Crystal & Space group & Functional & Average frequency of the IR-active modes [cm-1] \\
\hline
orthorhombic NaO$_3$ (sodium ozonide) & Imm2, orthorhombic & derived from displacements and Berry phases for the dielectric response (r2SCAN) & 218 \\
hexagonal Ni$_2$Mo$_3$O$_8$ (nickel molybdenum oxide) & P6$_3$mc, hexagonal & derived from displacements and Berry phases for the dielectric response (r2SCAN+U) & 371 \\
KBaGdMo3O12 & Cc & derived from displacements and Berry phases for the dielectric response (r2SCAN+U) & 130 \\
monoclinic Na$_2$MnSiO$_4$ (sodium manganese silicate) & Pc, monoclinic & derived from displacements and Berry phases for the dielectric response (r2SCAN) & 293 \\